DFT results

Within r²SCAN+rVV10, antipolar orthorhombic Pbca Hf0.5Zr0.5O2 with an yttrium cation fraction of 12.5% and a compensating oxygen-vacancy concentration of 3.12% of O sites (coherent with the (001) plane of the polar phase at 0% biaxial strain, in its own most stable orientation, one SQS supercell (Hf14Zr14Y4O62)) is found to have a cell volume divided by the number of cation sites of 34.17 Å³ and a σ∥ (mean in-plane stress, tensile positive) of 0.6 GPa.